1. Al$_2$NiSc (Cmcm, No. 63), at the r2SCAN equilibrium geometry, lattice constants ordered a < c < b: DFT (PBEsol) product ρλ of resistivity and mean free path (constant mean free path, along a) 11.7 ×10⁻¹⁶ Ω m², product ρλ of resistivity and mean free path (constant mean free path, along b) 16.2 ×10⁻¹⁶ Ω m², product ρλ of resistivity and mean free path (constant mean free path, along c) 24.2 ×10⁻¹⁶ Ω m², product ρλ of resistivity and mean free path (constant mean free path, from the conductivity's mean over directions) 15.9 ×10⁻¹⁶ Ω m²
2. Cs$_7$O (P$\bar{6}$m2, No. 187), r²SCAN geometry: DFT (PBEsol) product ρλ of resistivity and mean free path (constant mean free path, along a) 66.2 ×10⁻¹⁶ Ω m², product ρλ of resistivity and mean free path (constant mean free path, along c) 59.4 ×10⁻¹⁶ Ω m², product ρλ of resistivity and mean free path (constant mean free path, from the conductivity's mean over directions) 63.8 ×10⁻¹⁶ Ω m²
3. Hf$_2$PbC MAX phase: DFT (PBEsol) (remark: not checked against measurements) product ρλ of resistivity and mean free path (constant mean free path, along a) 10.2 ×10⁻¹⁶ Ω m², product ρλ of resistivity and mean free path (constant mean free path, along c) 34.6 ×10⁻¹⁶ Ω m², product ρλ of resistivity and mean free path (constant mean free path, averaged over directions) 13.3 ×10⁻¹⁶ Ω m²
4. BaAl$_2$Ge$_2$ (I4/mmm, No. 139), r²SCAN geometry: HSE06 hybrid DFT product ρλ of resistivity and mean free path (constant mean free path, along a) 55.6 ×10⁻¹⁶ Ω m², product ρλ of resistivity and mean free path (constant mean free path, along c) 64.9 ×10⁻¹⁶ Ω m², product ρλ of resistivity and mean free path (constant mean free path, from the conductivity's mean over directions) 58.4 ×10⁻¹⁶ Ω m²
5. LaPdIn$_2$ (Cmcm, No. 63), at the r2SCAN equilibrium geometry, lattice constants ordered a < c < b: DFT (PBEsol) product ρλ of resistivity and mean free path (constant mean free path, along a) 18.0 ×10⁻¹⁶ Ω m², product ρλ of resistivity and mean free path (constant mean free path, along b) 16.2 ×10⁻¹⁶ Ω m², product ρλ of resistivity and mean free path (constant mean free path, along c) 17.0 ×10⁻¹⁶ Ω m², product ρλ of resistivity and mean free path (constant mean free path, from the conductivity's mean over directions) 17.0 ×10⁻¹⁶ Ω m²
6. L12 Al$_3$Sc, r²SCAN geometry: DFT (PBEsol) product ρλ of resistivity and mean free path (constant mean free path) 13.1 ×10⁻¹⁶ Ω m²
7. ZrCl (R$\bar{3}$m, No. 166), r²SCAN geometry: r2SCAN+SOC (remark: without dispersion, so weakly bound layers or chains may lie too far apart; the lattice has imaginary phonons at 295 K in one or more functionals) product ρλ of resistivity and mean free path (constant mean free path, along a) 72.4 ×10⁻¹⁶ Ω m², product ρλ of resistivity and mean free path (constant mean free path, along c) 3830 ×10⁻¹⁶ Ω m², product ρλ of resistivity and mean free path (constant mean free path, from the conductivity's mean over directions) 108 ×10⁻¹⁶ Ω m²
8. TiReSi (P-62m), r2SCAN structure: r2SCAN meta-GGA product ρλ of resistivity and mean free path (constant mean free path, along a) 60.2 ×10⁻¹⁶ Ω m², product ρλ of resistivity and mean free path (constant mean free path, along c) 19.8 ×10⁻¹⁶ Ω m², product ρλ of resistivity and mean free path (constant mean free path, from the conductivity's mean over directions) 35.8 ×10⁻¹⁶ Ω m²
9. TiB (Pnma, No. 62): TASK (remark: not checked against measurements) product ρλ of resistivity and mean free path (constant mean free path, along a) 18.4 ×10⁻¹⁶ Ω m², product ρλ of resistivity and mean free path (constant mean free path, along b) 6.03 ×10⁻¹⁶ Ω m², product ρλ of resistivity and mean free path (constant mean free path, along c) 15.5 ×10⁻¹⁶ Ω m², product ρλ of resistivity and mean free path (constant mean free path, averaged over directions) 10.5 ×10⁻¹⁶ Ω m²
10. YMgAg (P$\bar{6}$2m, No. 189), r²SCAN geometry: LAK product ρλ of resistivity and mean free path (constant mean free path, along a) 20.5 ×10⁻¹⁶ Ω m², product ρλ of resistivity and mean free path (constant mean free path, along c) 8.92 ×10⁻¹⁶ Ω m², product ρλ of resistivity and mean free path (constant mean free path, from the conductivity's mean over directions) 14.3 ×10⁻¹⁶ Ω m²
11. BaCd$_{11}$ (I4$_1$/amd, No. 141), r²SCAN geometry: HSE06 hybrid DFT product ρλ of resistivity and mean free path (constant mean free path, along a) 28.7 ×10⁻¹⁶ Ω m², product ρλ of resistivity and mean free path (constant mean free path, along c) 34.8 ×10⁻¹⁶ Ω m², product ρλ of resistivity and mean free path (constant mean free path, from the conductivity's mean over directions) 30.5 ×10⁻¹⁶ Ω m²
12. alpha-ZrSb$_2$, relaxed using the r2SCAN functional, c the shortest axis and b the longest: HSE06 hybrid DFT product ρλ of resistivity and mean free path (constant mean free path, along a) 145 ×10⁻¹⁶ Ω m², product ρλ of resistivity and mean free path (constant mean free path, along b) 60.7 ×10⁻¹⁶ Ω m², product ρλ of resistivity and mean free path (constant mean free path, along c) 91.3 ×10⁻¹⁶ Ω m², product ρλ of resistivity and mean free path (constant mean free path, from the conductivity's mean over directions) 87.4 ×10⁻¹⁶ Ω m²
13. L12 VRh$_3$: r2SCAN+SOC (remark: not checked against measurements) product ρλ of resistivity and mean free path (constant mean free path) 9.36 ×10⁻¹⁶ Ω m²
14. LuOs2 (P63/mmc): LAK (remark: not checked against measurements) product ρλ of resistivity and mean free path (constant mean free path, along a) 16.1 ×10⁻¹⁶ Ω m², product ρλ of resistivity and mean free path (constant mean free path, along c) 6.53 ×10⁻¹⁶ Ω m², product ρλ of resistivity and mean free path (constant mean free path, averaged over directions) 10.8 ×10⁻¹⁶ Ω m²
15. Ca$_3$Ni$_7$B$_2$ (R$\bar{3}$m, No. 166), r²SCAN geometry: r2SCAN meta-GGA product ρλ of resistivity and mean free path (constant mean free path, along a) 49.0 ×10⁻¹⁶ Ω m², product ρλ of resistivity and mean free path (constant mean free path, along c) 23.0 ×10⁻¹⁶ Ω m², product ρλ of resistivity and mean free path (constant mean free path, from the conductivity's mean over directions) 35.6 ×10⁻¹⁶ Ω m²
16. Cu2Mo3Se4 (P-1), r2SCAN structure, axes a < b < c: HSE06 hybrid DFT product ρλ of resistivity and mean free path (constant mean free path, from the conductivity's mean over directions) 106 ×10⁻¹⁶ Ω m²